Computed values

We ran r2SCAN+D4 on Br1 Cl3 Cs3 Cu2 I1 [I-4m2] (remark: doubtful: it includes the strain energy of another functional's geometry) and found that its formation energy from the elements is -1.48 eV atom⁻¹. When RbAg2AuS2 [C2/c] is calculated with r2SCAN-L (remark: doubtful: it includes the strain energy of another functional's geometry), the formation energy from the elements is -0.51 eV atom⁻¹.